Simulation summary

formula & case & theory & Einstein wavenumber ν̃_E in the stiffest direction with the remaining atoms held fixed [1/cm] & single-atom vibrational frequency along the axis of intermediate stiffness with all other atoms frozen [1/cm] & lowest principal Einstein frequency of the atom with the rest of the lattice held fixed [1/cm] \\
\hline
sapphire (aluminium oxide) & carbon–lanthanum complex (C$_{Al}$–La$_{Al}$), charge +1, C1 symmetry, atom: the defect's C, with 3 O as neighbours & r2SCAN & 1266 & 1231 & 718 \\
w-aluminium nitride & boron–zirconium complex (B$_{Al}$–Zr$_{Al}$), charge -1, Cs symmetry, atom: the defect's B, with 3 N as neighbours & r2SCAN & 958 & 796 & 558 \\